DFT-PBEsol run on BaCaY4O8 (F-43m) finished: low-frequency dielectric constant = 14.4
DFT-r2SCAN run on vacancy-ordered double perovskite Cs2HfBr6 (Fm-3m) finished: low-frequency dielectric constant = 6.4
DFT-PBEsol run on CdZn6Se7 (R3m) (remark: doubtful) finished: low-frequency dielectric constant = 10.6
DFT-PBEsol run on PbBiAsS5 (P-1) finished: low-frequency dielectric constant = 32.4